| Compound | System | Functional | Remark | Result |
|---|---|---|---|---|
| EtOH adsorbed on hydroxylated rutile SnO2(110), with 4.7 terminal OH and 4.7 bridging OH per nm² | coverage 0.78 per nm², intact | r2SCAN+rVV10 | - | slab deformation energy 0.14 eV; ΔE_def of the adsorbate 0.02 eV; interaction energy of the deformed adsorbate and surface -0.91 eV; nonlocal dispersion contribution to the adsorption energy -0.22 eV |
| AlMe2(OiPr) adsorbed on α-cristobalite SiO2(101) with 4.9 single silanols per nm² | non-dissociative adsorption, θ = 0.61 nm⁻² | r2SCAN+rVV10 | - | slab deformation energy 0.44 eV; ΔE_def of the adsorbate 0.53 eV; interaction energy of the deformed adsorbate and surface -2.64 eV; nonlocal dispersion contribution to the adsorption energy -0.35 eV |
| ZrCl₄ adsorbed on freestanding graphene | non-dissociative adsorption, θ = 0.77 nm⁻² | r2SCAN+rVV10 | - | slab deformation energy 0.00 eV; ΔE_def of the adsorbate 0.00 eV; interaction energy of the deformed adsorbate and surface -0.43 eV; nonlocal dispersion contribution to the adsorption energy -0.29 eV; change in vibrational zero-point energy (ZPE) due to adsorption 0.01 eV; highest normal-mode wavenumber of the adsorbate in the harmonic approximation 423 cm-1 |
| MeCHO adsorbed on TiN(111), with a full layer of O in the places of the next N, and H on one O in three | coverage 1.08 per nm², intact | r2SCAN+rVV10 | an idealized termination | slab deformation energy 0.05 eV; ΔE_def of the adsorbate 0.01 eV; interaction energy of the deformed adsorbate and surface -0.69 eV; nonlocal dispersion contribution to the adsorption energy -0.22 eV |
| Ti(NMe2)4 adsorbed on Si(111), with one H on each top Si atom | non-dissociative adsorption, θ = 0.87 nm⁻² | r2SCAN+rVV10 | - | slab deformation energy 0.02 eV; ΔE_def of the adsorbate 0.06 eV; interaction energy of the deformed adsorbate and surface -0.59 eV; nonlocal dispersion contribution to the adsorption energy -0.50 eV |
| SnH₄/hydroxylated α-Al₂O₃(0001), bridging OH density 15.3 nm⁻² | non-dissociative adsorption, θ = 0.73 nm⁻² | r2SCAN+rVV10 | - | slab deformation energy 0.01 eV; ΔE_def of the adsorbate 0.02 eV; interaction energy of the deformed adsorbate and surface -0.42 eV; nonlocal dispersion contribution to the adsorption energy -0.19 eV; change in vibrational zero-point energy (ZPE) due to adsorption 0.04 eV; highest normal-mode wavenumber of the adsorbate in the harmonic approximation 1949 cm-1 |
| MeCHO adsorbed on bare Cu(111) | non-dissociative adsorption, θ = 1.14 nm⁻² | r2SCAN+rVV10 | - | slab deformation energy 0.04 eV; ΔE_def of the adsorbate 0.02 eV; interaction energy of the deformed adsorbate and surface -0.57 eV; nonlocal dispersion contribution to the adsorption energy -0.21 eV |
| trimethyl(pyrrolidino)silane adsorbed on β-Si3N4(0001) with 6.0 F and 6.0 NH per nm² | non-dissociative adsorption, θ = 0.67 nm⁻² | r2SCAN+rVV10 | - | slab deformation energy 0.01 eV; ΔE_def of the adsorbate 0.01 eV; interaction energy of the deformed adsorbate and surface -0.60 eV; nonlocal dispersion contribution to the adsorption energy -0.45 eV |
| SF4 adsorbed on Ir(111), with a quarter layer of O in fcc hollows (2×2) | coverage 0.98 per nm², intact | r2SCAN+rVV10 | at best metastable, as a reacted form is lower in r2SCAN+rVV10 | slab deformation energy 0.41 eV; ΔE_def of the adsorbate 0.08 eV; interaction energy of the deformed adsorbate and surface -1.31 eV; nonlocal dispersion contribution to the adsorption energy -0.42 eV; change in vibrational zero-point energy (ZPE) due to adsorption 0.05 eV; highest normal-mode wavenumber of the adsorbate in the harmonic approximation 810 cm-1 |
| NH2 adsorbed on aminated monoclinic HfO2(001), with 3.8 bridging NH2 and 3.8 bridging OH per nm² | non-dissociative adsorption, θ = 0.95 nm⁻² | r2SCAN+rVV10 | the surface is metastable, as it has a lower form | slab deformation energy 0.32 eV; ΔE_def of the adsorbate 0.04 eV; interaction energy of the deformed adsorbate and surface -1.43 eV; nonlocal dispersion contribution to the adsorption energy -0.15 eV; change in vibrational zero-point energy (ZPE) due to adsorption 0.15 eV; highest normal-mode wavenumber of the adsorbate in the harmonic approximation 3573 cm-1 |
| Hf(NMe2)4 adsorbed on Ru(0001), with a quarter layer of O in hcp hollows (2×2) | non-dissociative adsorption, θ = 0.99 nm⁻² | r2SCAN+rVV10 | - | slab deformation energy 0.59 eV; ΔE_def of the adsorbate 2.98 eV; interaction energy of the deformed adsorbate and surface -6.74 eV; nonlocal dispersion contribution to the adsorption energy -1.47 eV |
| Zr(NMe2)4 adsorbed on bare amorphous InGaZnO4 | coverage 0.86 per nm², intact | r2SCAN+rVV10 | partly dissociated, with a bond stretched by over 18%; one small patch, and a learned potential made the glass | slab deformation energy 1.84 eV; ΔE_def of the adsorbate 3.42 eV; interaction energy of the deformed adsorbate and surface -9.65 eV; nonlocal dispersion contribution to the adsorption energy -1.10 eV |
| SiH(NMe2)3 adsorbed on bare Ge(100), with buckled dimers (p(2×2)) | non-dissociative adsorption, θ = 0.78 nm⁻² | r2SCAN+rVV10 | - | slab deformation energy 0.53 eV; ΔE_def of the adsorbate 0.82 eV; interaction energy of the deformed adsorbate and surface -2.93 eV; nonlocal dispersion contribution to the adsorption energy -0.71 eV |
| SiHMe3 adsorbed on bare W(110) | non-dissociative adsorption, θ = 0.88 nm⁻² | r2SCAN+rVV10 | at best metastable, as a reacted form is lower in r2SCAN+rVV10 | slab deformation energy 0.03 eV; ΔE_def of the adsorbate 0.06 eV; interaction energy of the deformed adsorbate and surface -0.59 eV; nonlocal dispersion contribution to the adsorption energy -0.42 eV |
| SiMe3F adsorbed on bare RuAl(110) | non-dissociative adsorption, θ = 1.00 nm⁻² | r2SCAN+rVV10 | at best metastable, as a reacted form is lower in r2SCAN+rVV10 | slab deformation energy 0.02 eV; ΔE_def of the adsorbate 0.03 eV; interaction energy of the deformed adsorbate and surface -0.69 eV; nonlocal dispersion contribution to the adsorption energy -0.36 eV |
| TaCl₅ adsorbed on the hydroxylated monoclinic ZrO₂ (1̄11) surface (4.5 bridging OH/nm²) | non-dissociative adsorption, θ = 0.75 nm⁻² | r2SCAN+rVV10 | a bond of the surface opens | slab deformation energy 2.88 eV; ΔE_def of the adsorbate 1.54 eV; interaction energy of the deformed adsorbate and surface -7.37 eV; nonlocal dispersion contribution to the adsorption energy -0.63 eV; change in vibrational zero-point energy (ZPE) due to adsorption 0.02 eV; highest normal-mode wavenumber of the adsorbate in the harmonic approximation 370 cm-1 |
| MoOCl₄ on clean anatase TiO₂(101) | non-dissociative adsorption, θ = 0.86 nm⁻² | r2SCAN+rVV10 | partly dissociated, with a bond stretched by over 18%; at best metastable, as a reacted form is lower in r2SCAN+rVV10 | slab deformation energy 2.19 eV; ΔE_def of the adsorbate 2.65 eV; interaction energy of the deformed adsorbate and surface -6.47 eV; nonlocal dispersion contribution to the adsorption energy -0.56 eV; change in vibrational zero-point energy (ZPE) due to adsorption 0.03 eV; highest normal-mode wavenumber of the adsorbate in the harmonic approximation 1029 cm-1 |
| Ru(EtCp)2 adsorbed on 4H-SiC(0001), with one H on each top Si atom | non-dissociative adsorption, θ = 1.02 nm⁻² | r2SCAN+rVV10 | - | slab deformation energy 0.00 eV; ΔE_def of the adsorbate 0.04 eV; interaction energy of the deformed adsorbate and surface -0.56 eV; nonlocal dispersion contribution to the adsorption energy -0.52 eV |
| HCOOH on free-standing monolayer MoS₂ with 1/16 of the top-layer S atoms removed | non-dissociative adsorption, θ = 0.72 nm⁻² | r2SCAN+rVV10 | - | slab deformation energy 0.00 eV; ΔE_def of the adsorbate 0.01 eV; interaction energy of the deformed adsorbate and surface -0.35 eV; nonlocal dispersion contribution to the adsorption energy -0.18 eV; change in vibrational zero-point energy (ZPE) due to adsorption 0.02 eV; highest normal-mode wavenumber of the adsorbate in the harmonic approximation 3564 cm-1 |
| CF₂ on free-standing single-layer h-BN | non-dissociative adsorption, θ = 0.74 nm⁻² | r2SCAN+rVV10 | - | slab deformation energy 0.00 eV; ΔE_def of the adsorbate 0.00 eV; interaction energy of the deformed adsorbate and surface -0.21 eV; nonlocal dispersion contribution to the adsorption energy -0.11 eV; change in vibrational zero-point energy (ZPE) due to adsorption 0.02 eV; highest normal-mode wavenumber of the adsorbate in the harmonic approximation 1194 cm-1 |
| HF adsorbed on AlN(101̄0) with one OH on each top Al and one H on each top N | non-dissociative adsorption, θ = 1.08 nm⁻² | r2SCAN+rVV10 | the surface is metastable, as it has a lower form | slab deformation energy 0.26 eV; ΔE_def of the adsorbate 0.23 eV; interaction energy of the deformed adsorbate and surface -1.29 eV; nonlocal dispersion contribution to the adsorption energy -0.09 eV; change in vibrational zero-point energy (ZPE) due to adsorption 0.07 eV; highest normal-mode wavenumber of the adsorbate in the harmonic approximation 2261 cm-1 |
| atom of oxygen adsorbed on the GaN(101̄0) slab with a single OH bound to each uppermost Ga and a single H bound to each uppermost N | surface coverage 1.01 /nm² | r2SCAN+rVV10 | a bond of the surface opens | slab deformation energy 2.14 eV; interaction energy of the deformed adsorbate and surface -4.39 eV; nonlocal dispersion contribution to the adsorption energy -0.10 eV; change in vibrational zero-point energy (ZPE) due to adsorption 0.09 eV; highest normal-mode wavenumber of the adsorbate in the harmonic approximation 1043 cm-1 |
| SiMe3Cl adsorbed on hydroxylated bixbyite In2O3(111), with 3.4 bridging OH per nm² | non-dissociative adsorption, θ = 0.56 nm⁻² | r2SCAN+rVV10 | at best metastable, as a reacted form is lower in r2SCAN+rVV10 | slab deformation energy 0.05 eV; ΔE_def of the adsorbate 0.04 eV; interaction energy of the deformed adsorbate and surface -0.77 eV; nonlocal dispersion contribution to the adsorption energy -0.38 eV |
| RuCp2 adsorbed on bare θ-TaN(0001), ending in Ta | coverage 1.12 per nm², intact | r2SCAN+rVV10 | the program warned about an electronic state; partly dissociated, with a bond stretched by over 18%; the surface is metastable, as it has a lower form | slab deformation energy 0.38 eV; ΔE_def of the adsorbate 8.44 eV; interaction energy of the deformed adsorbate and surface -13.36 eV; nonlocal dispersion contribution to the adsorption energy -1.18 eV |
| adsorbed N atom on the bare (111) surface of aluminum | surface coverage 0.91 /nm² | r2SCAN+rVV10 | - | slab deformation energy 0.13 eV; interaction energy of the deformed adsorbate and surface -6.43 eV; nonlocal dispersion contribution to the adsorption energy -0.07 eV; change in vibrational zero-point energy (ZPE) due to adsorption 0.10 eV; highest normal-mode wavenumber of the adsorbate in the harmonic approximation 719 cm-1 |
| SiMe3(NHSiMe3) adsorbed on bare β-Mo2N(001) | non-dissociative adsorption, θ = 0.69 nm⁻² | r2SCAN+rVV10 | the surface is metastable, as it has a lower form; at best metastable, as a reacted form is lower in r2SCAN+rVV10 | slab deformation energy 0.17 eV; ΔE_def of the adsorbate 0.59 eV; interaction energy of the deformed adsorbate and surface -2.08 eV; nonlocal dispersion contribution to the adsorption energy -0.90 eV |